Computed values

formula  space group  system  theory  remark  electron affinity [eV]  measured
SnGe5S3Se3  -  free-standing 2D crystal  PBEsol  doubtful: the k-points may have missed a band edge, or a crossing of bands  3.4  -
NaCl-type SnTe(110) slab  -  t_film = 4.5 Å  HSE06  -  3.5  SnTe (Fm-3m): electron affinity = 4.2 eV (8e+20 carriers per cm³, from Al-Al2O3-SnTe junction, tunnelling)
Zn2SeS(100) slab  #31  t_film = 7.8 Å  PBEsol  -  3.6  -
LuNbO4 (lutetium niobium oxide)  #13  (001) surface plane, t_film = 7.8 Å  PBE  -  3.9  -